LaZr₃N₅ in #160 was studied in DFT-r2SCAN, where its energy of formation equals -1.7 eV/atom.

Within DFT-r2SCAN, Sr₂Os₂O₇ in #227 is found to have a density of 7.73 g/cm³, an energy above competing phases of 57 meV/atom and a cohesive energy of 5.54 eV/atom.

Within DFT-r2SCAN, HfTi10MnB24 in Cmmm is found to have a shear modulus of 253 GPa and a Young's modulus of 568 GPa.

MgCrSb in #129 was studied in DFT-HSE06, where its calculated band gap equals 0.0 eV.

Within r2SCAN+rVV10, AuVSe₂ in #11 is found to have a density of 7.87 g/cm³, a cohesive energy of 4.12 eV/atom and a states at Fermi level of 0.136 per eV per atom.

Sn2Mo3O8 in R3m was studied in r2SCAN+rVV10, where its net moment equals 0.0 μB/atom.

Mo₅P₃ in #11 (nonmagnetic calculation) was studied in r2SCAN+rVV10, where its volume equals 15 Å³/atom.

CuSeS3 in P21 was studied in r2SCAN+rVV10, where its density equals 3.95 g/cm³, its energy above competing phases equals 43 meV/atom, its cohesive energy equals 3.30 eV/atom and its states at Fermi level equals 0.30 per eV per atom.